{"compound": "Al1 B1 Ta1", "space_group": "Cmcm", "method": "r2SCAN", "ε″ (interband, 0.5 eV)": 24, "ε″ (interband, 0.75 eV)": 20, "ε″ (interband, 1 eV)": 15, "ε″ (interband, 1.25 eV)": 11, "ε″ (interband, 1.5 eV)": 9.6, "ε″ (interband, 2 eV)": 11}
{"compound": "B1 Cu2 S3", "space_group": "Cmc21", "method": "r2SCAN", "ε″ (interband, 0.5 eV)": 29, "ε″ (interband, 0.75 eV)": 14, "ε″ (interband, 1 eV)": 9.8, "ε″ (interband, 1.25 eV)": 4.1, "ε″ (interband, 1.5 eV)": 2.3, "ε″ (interband, 2 eV)": 0.61}
{"compound": "Cu5 Ge1 Zn2", "space_group": "I4/mmm", "method": "r2SCAN", "ε″ (interband, 0.5 eV)": 56, "ε″ (interband, 0.75 eV)": 29, "ε″ (interband, 1 eV)": 22, "ε″ (interband, 1.25 eV)": 19, "ε″ (interband, 1.5 eV)": 13, "ε″ (interband, 2 eV)": 12}
{"compound": "Bi2 Ca2 P1 Sc2", "space_group": "I4/mmm", "method": "r²SCAN+rVV10", "ε″ (interband, 3 eV)": 13, "ε″ (interband, 5 eV)": 6.3}
{"compound": "Au3 Ge1 Sb1", "space_group": "C2/m", "method": "r2SCAN", "ε″ (interband, 3 eV)": 12, "ε″ (interband, 5 eV)": 5.8}
{"compound": "Au1 Ni1 Zn1", "space_group": "Cm", "method": "r2SCAN", "ε″ (interband, 3 eV)": 14, "ε″ (interband, 5 eV)": 6.5}
{"compound": "Ba2 Ge4 Sn1 Zn3", "space_group": "P-4m2", "method": "r2SCAN", "ε″ (interband, 0.5 eV)": 24, "ε″ (interband, 0.75 eV)": 14, "ε″ (interband, 1 eV)": 16, "ε″ (interband, 1.25 eV)": 22, "ε″ (interband, 1.5 eV)": 22, "ε″ (interband, 2 eV)": 23}
{"compound": "WNi12Sn3", "space_group": "P4/mmm", "method": "r2SCAN", "ε″ (interband, 0.5 eV)": 53, "ε″ (interband, 0.75 eV)": 60, "ε″ (interband, 1 eV)": 64, "ε″ (interband, 1.25 eV)": 56, "ε″ (interband, 1.5 eV)": 44, "ε″ (interband, 2 eV)": 22}
{"compound": "Co3 Sc2 Ta1", "space_group": "Cmmm", "method": "r2SCAN", "ε″ (interband, 0.5 eV)": 40, "ε″ (interband, 0.75 eV)": 17, "ε″ (interband, 1 eV)": 16, "ε″ (interband, 1.25 eV)": 14, "ε″ (interband, 1.5 eV)": 15, "ε″ (interband, 2 eV)": 17}
{"compound": "Rh4GeAs3", "space_group": "Pm", "method": "r2SCAN", "ε″ (interband, 0.5 eV)": 25, "ε″ (interband, 0.75 eV)": 22, "ε″ (interband, 1 eV)": 20, "ε″ (interband, 1.25 eV)": 21, "ε″ (interband, 1.5 eV)": 19, "ε″ (interband, 2 eV)": 23}
{"compound": "Ag4 Ca1 Y3", "space_group": "P4/mmm", "method": "r2SCAN", "ε″ (interband, 0.5 eV)": 70, "ε″ (interband, 0.75 eV)": 39, "ε″ (interband, 1 eV)": 15, "ε″ (interband, 1.25 eV)": 8.6, "ε″ (interband, 1.5 eV)": 5.1, "ε″ (interband, 2 eV)": 4.3}
{"compound": "Ir1 La2", "space_group": "P42/mnm", "method": "r2SCAN", "ε″ (interband, 3 eV)": 13, "ε″ (interband, 5 eV)": 8.8}
{"compound": "Cu1 Pt1 Te4", "space_group": "P2/m", "method": "r²SCAN+rVV10", "ε″ (interband, 0.5 eV)": 89, "ε″ (interband, 0.75 eV)": 63, "ε″ (interband, 1 eV)": 46, "ε″ (interband, 1.25 eV)": 50, "ε″ (interband, 1.5 eV)": 38, "ε″ (interband, 2 eV)": 22}
{"compound": "Ge2 Mg1 Pt4", "space_group": "P42/mnm", "method": "r2SCAN", "ε″ (interband, 0.5 eV)": 75, "ε″ (interband, 0.75 eV)": 50, "ε″ (interband, 1 eV)": 28, "ε″ (interband, 1.25 eV)": 20, "ε″ (interband, 1.5 eV)": 18, "ε″ (interband, 2 eV)": 19}
{"compound": "P1 Sr3", "space_group": "R-3m", "method": "r²SCAN+rVV10", "ε″ (interband, 3 eV)": 3.9, "ε″ (interband, 5 eV)": 3.2}
{"compound": "Ag12 Au3 Pd1", "space_group": "P4/mmm", "method": "r2SCAN", "ε″ (interband, 3 eV)": 4.1, "ε″ (interband, 5 eV)": 4.3}